First-principles data

compound & symmetry & theory & result \\
\hline
Cs₃Ge₂Cl₇ & I4/mmm, tetragonal & r²SCAN+rVV10 & principal component of the electric field gradient at the germanium site -0.197 ×10²¹ V/m²; quadrupole asymmetry parameter for germanium 0.00; size of the Ge NMR quadrupolar coupling C_Q 0.933 MHz; highest Ge NQR frequency 0.156 MHz \\
Zr6CoNi & I4/mmm & r2SCAN meta-GGA & size of the Ni NMR quadrupolar coupling C_Q 6.45 MHz; highest Ni NQR frequency 3.22 MHz \\
Sr5La5CuNi4O20 & P1 & r²SCAN+U & magnetization 0.051 T \\
LaCmCl₆ & P6̄, hexagonal & r²SCAN+rVV10 & net magnetic moment 0.00 μB per formula unit \\
WBaO₄-II & - & r2SCAN meta-GGA & W–O nearest-neighbor distance 1.76 Å; Ba–O nearest-neighbor distance 2.57 Å \\
Mn₂ZnF₆ & P4₂/mnm, tetragonal & r²SCAN+U & incompressibility 102 GPa \\
PtSr₂As₂ & C2/m, monoclinic & r²SCAN+rVV10 & optical absorption per unit volume of a small spherical particle in water between 400 and 700 nm 15 μm²/μm³; optical absorption per unit volume of a small spherical particle in water between 700 and 1350 nm 7.6 μm²/μm³ \\
LaScNi2Si2 & P-3m1 & r2SCAN meta-GGA & Ni–Si nearest-neighbor distance 2.40 Å; Sc–Ni nearest-neighbor distance 2.69 Å; La–Si nearest-neighbor distance 3.20 Å \\
NiFe₇ & I4/mmm, tetragonal & r2SCAN meta-GGA & net spin moment 2.48 Bohr magnetons per atom \\
Sn₄AlPd₁₅ & P4/mmm, tetragonal & r2SCAN meta-GGA & imaginary part of the interband dielectric function at 3 eV 12; imaginary part of the interband dielectric function at 5 eV 5.2 \\
RhFeCeSi₂ & I4̄m2, tetragonal & r2SCAN meta-GGA & net spin moment 0.00 Bohr magnetons per atom \\
Fe₃Ba₂HP₆O₂₂ & P1̄, triclinic & r²SCAN+U & elastic stiffness C44 48.0 GPa; elastic stiffness C55 35.0 GPa; elastic stiffness C66 45.4 GPa; elastic stiffness C14 1.7 GPa; elastic stiffness C15 -18.9 GPa; elastic stiffness C16 -3.9 GPa \\
TaMg₂Na₃O₆ & C2/m, monoclinic & r2SCAN meta-GGA & m*_DOS (electrons) 3.1 m_0; N_C (300 K) 1.4e+20 per cm³; E_CB2 − E_CB1 0.18 eV; hole effective mass 2.6 m_0; hole DOS effective mass 4.9 m_0; effective DOS N_v (T = 300 K) 2.8e+20 per cm³ \\
VLa₃CaO₈ & Cmcm, orthorhombic & r2SCAN meta-GGA & theoretical minimum direct band gap 2.85 eV \\
VMn₆O₁₂ & R3̄, rhombohedral & r²SCAN+U & worst-axis resistivity scaling figure of merit ρ_0 × λ 63.2 ×10⁻¹⁶ Ω m²; spin polarization P of the electric current 100 % \\
Rb3PuO4 & P2/c & r2SCAN meta-GGA & theoretical band gap 1.18 eV \\